## monoclinic HfO2, Y_Hf–Si_Hf center, charge 0, spin 1/2, about C1 symmetry, nucleus: Hf with 7 O at 2.01 to 2.27 Å, 2.12 Å from the atom with the most spin
PBEsol on HSE06 geometries results
remark: a lower, rearranged state exists
net spin on the atom (in its Voronoi cell): -0.010 electrons

## 3C-SiC, Rh_Si, 3C polytype, charge 0, spin 1/2, about C3v symmetry, nucleus: C with 3 Si at 1.86 Å and 1 Rh at 2.03 Å, 2.03 Å from the atom with the most spin
r2SCAN on HSE06 geometries results
net spin on the atom (in its Voronoi cell): 0.162 electrons